Calculated properties

Within DFT-PBEsol, tetragonal (P42/nmc) Hf0.5Zr0.5O2 with Ti on 6.25% of the cation sites (stress-free, one quasi-random Hf15Zr15Ti2O64 cell) (remark: the same calculation in r2SCAN+rVV10 missed its lab check) is found to have an energy relative to the polar Pca21 phase of 40.2 meV per formula unit.
Within r²SCAN+rVV10, polar orthorhombic (Pca21) HfO2 with Mg on 3.12% of the cation sites and compensating vacancies on 1.56% of the O sites ((001) film at -1% biaxial strain, one quasi-random Hf31MgO63 cell, uniform polarization reversal through the tetragonal structure) (remark: this method missed its lab check; real films switch at far lower fields) is found to have an intrinsic coercive field from the path's steepest slope (forward) of 16.8 MV/cm and an intrinsic coercive field from the path's steepest slope (backward) of 14.8 MV/cm.
Within rev-vdW-DF2, N(CH$_3$)$_3$ adsorbed on Ir(111) (slab cell with a surface area of 1.03 nm²) is found to have a work function (1.0 per nm²) of 4.41 eV, a mean Bader charge per adsorbate (1.0 per nm²) of 0.20 e, a work function (1.9 per nm²) of 3.59 eV, a mean Bader charge per adsorbate (1.9 per nm²) of 0.14 e, a work function (2.9 per nm²) of 3.13 eV and a mean Bader charge per adsorbate (2.9 per nm²) of 0.10 e.
A Cl atom (bonded to Hf; one of 3 alike) of intact adsorbed HfCl4 on bare Ge(100), with buckled dimers (p(2×2)) (coverage 0.78 per nm²) was studied in r²SCAN+rVV10, where its bond length Cl-Hf equals 2.39 Å and its height above the adsorbate-free surface's top heavy atom equals 1.1 Å.